When Ir(C2H4)2Cp adsorbed on Ir(111) precovered with 5.0 O per nm² (1.61 nm² cell) is calculated with rev-vdW-DF2, the net adsorbate charge (Bader partitioning of the electron density) is 0.42 e, the adsorption-induced work function change is -1.38 eV and the maximum harmonic vibrational wavenumber of the adsorbate is 3153 cm⁻¹.
We ran rev-vdW-DF2 on Co/Si-terminated CoSi(100) precovered with 1.9 (EtCp) per nm², with SiH$_2$I adsorbed (1.56 nm² cell) and found that its net adsorbate charge (Bader partitioning of the electron density) is -0.05 e, its adsorption-induced work function change is 0.09 eV and its maximum harmonic vibrational wavenumber of the adsorbate is 2133 cm⁻¹.
When SiH3Cl adsorbed on Si-terminated NbSi2(10-12) precovered with 3.9 N(CH3)2 per nm² (1.53 nm² cell) is calculated with rev-vdW-DF2 (remark: an adsorbed state may be short-lived), the net adsorbate charge (Bader partitioning of the electron density) is -0.01 e, the adsorption-induced work function change is 0.23 eV and the maximum harmonic vibrational wavenumber of the adsorbate is 2198 cm⁻¹.
When MoI$_4$ adsorbed on Si-terminated Mo$_3$Si(110) precovered with 17.7 Mo per nm² (1.35 nm² cell) is calculated with rev-vdW-DF2 (remark: an adsorbed state may be short-lived; it may split as it lands), the net adsorbate charge (Bader partitioning of the electron density) is -1.31 e, the adsorption-induced work function change is -0.12 eV and the maximum harmonic vibrational wavenumber of the adsorbate is 219 cm⁻¹.
When Ru(C6H6)(chd) adsorbed on Ru(10-15) precovered with 5.9 O per nm² (1.69 nm² cell, chd: 1,3-cyclohexadiene) is calculated with rev-vdW-DF2 (remark: the layer rearranges into a higher form than its reference, and a lower one may exist; an adsorbate's ring lies on the surface, and has nearly left its metal; the search may have missed a lower arrangement of the layer), the net adsorbate charge (Bader partitioning of the electron density) is -0.05 e, the adsorption-induced work function change is -0.99 eV and the maximum harmonic vibrational wavenumber of the adsorbate is 3099 cm⁻¹.
When HCHO adsorbed on CO-precovered Rh(111) with 9.9 CO per nm² (1.01 nm² cell) is calculated with rev-vdW-DF2, the net adsorbate charge (Bader partitioning of the electron density) is 0.10 e, the adsorption-induced work function change is -0.75 eV and the maximum harmonic vibrational wavenumber of the adsorbate is 3021 cm⁻¹.
When HCO adsorbed on CH$_2$CHCHCH$_2$-precovered Mo(110) with 1.8 CH$_2$CHCHCH$_2$ per nm² (1.12 nm² cell) is calculated with rev-vdW-DF2 (remark: the layer has a lower arrangement that the search missed), the net adsorbate charge (Bader partitioning of the electron density) is -1.23 e, the adsorption-induced work function change is -0.05 eV and the maximum harmonic vibrational wavenumber of the adsorbate is 2928 cm⁻¹.
We ran rev-vdW-DF2 on SiCl4 adsorbed on Si-terminated CoSi2(111) precovered with 3.6 CO per nm² (1.12 nm² cell) and found that its net adsorbate charge (Bader partitioning of the electron density) is 0.00 e, its adsorption-induced work function change is -0.28 eV and its maximum harmonic vibrational wavenumber of the adsorbate is 597 cm⁻¹.
When H$_2$Se on clean monoclinic ZrO$_2$($\bar{1}$11) (coverage 0.75 per nm², intact) is calculated with r2SCAN+rVV10 (remark: at best metastable, as a reacted form is lower in r2SCAN+rVV10), the Bader net charge on the adsorbed molecule or its fragments is 0.04 e and the adsorption-induced change in vacuum level, ΔE$_{vac}$ is -0.24 eV.
When HNMe2 adsorbed on fluorinated MgO(111), with 13.1 bridging F per nm² (coverage 1.09 per nm², intact) is calculated with r2SCAN+rVV10, the Bader net charge on the adsorbed molecule or its fragments is 0.03 e and the adsorption-induced change in vacuum level, ΔE$_{vac}$ is -0.51 eV.
When SiHI2 adsorbed on Si-terminated PtSi(011) (axes b < a < c) precovered with 4.4 PF3 per nm² (1.58 nm² cell) is calculated with rev-vdW-DF2 (remark: the layer rearranges into a lower form than its reference; an adsorbed state may be short-lived; the search may have missed a lower arrangement of the layer), the net adsorbate charge (Bader partitioning of the electron density) is 0.11 e, the adsorption-induced work function change is -0.32 eV and the maximum harmonic vibrational wavenumber of the adsorbate is 2168 cm⁻¹.
We ran rev-vdW-DF2 on SiH3 adsorbed on Si-terminated TaSi2(10-12) precovered with 7.9 CH3O per nm² (1.53 nm² cell) (remark: the surface itself rearranges; the layer rearranges into a lower form than its reference; the layer has a lower arrangement that the search missed; the search may have missed a lower arrangement of the layer; may include a further rebuilding of the surface) and found that its net adsorbate charge (Bader partitioning of the electron density) is -0.22 e, its adsorption-induced work function change is 0.23 eV and its maximum harmonic vibrational wavenumber of the adsorbate is 2130 cm⁻¹.
When Ni/Si-terminated NiSi(111) precovered with 1.9 (EtCp) per nm², with SiH$_2$I adsorbed (1.54 nm² cell) is calculated with rev-vdW-DF2, the net adsorbate charge (Bader partitioning of the electron density) is -0.21 e, the adsorption-induced work function change is 0.30 eV and the maximum harmonic vibrational wavenumber of the adsorbate is 2133 cm⁻¹.
We ran rev-vdW-DF2 on Al(C2H5)3 adsorbed on Al/Rh-terminated RhAl(110) precovered with 3.0 CH2CHCH2 per nm² (1.01 nm² cell) (remark: it may split as it lands) and found that its net adsorbate charge (Bader partitioning of the electron density) is -0.16 e, its adsorption-induced work function change is 0.61 eV and its maximum harmonic vibrational wavenumber of the adsorbate is 3004 cm⁻¹.
When ZnEt2 adsorbed on a free monolayer of MoSe2 (coverage 0.66 per nm², intact) is calculated with r2SCAN+rVV10, the Bader net charge on the adsorbed molecule or its fragments is -0.02 e and the adsorption-induced change in vacuum level, ΔE$_{vac}$ is -0.04 eV.
We ran r2SCAN+rVV10 on EtOH adsorbed on GaN(10-10), with one NH2 on each top Ga and one H on each top N (coverage 1.01 per nm², intact) and found that its Bader net charge on the adsorbed molecule or its fragments is -0.07 e and its adsorption-induced change in vacuum level, ΔE$_{vac}$ is -0.08 eV.